Compound; Space group; Functional; Remark; Mixing enthalpy with respect to P4/nbm LaIn6 and P4/nbm LaGa6 [meV per atom]
La2InGa11; Cm; PBEsol; doubtful: the cell and its end members may not have kept one structure; 1.219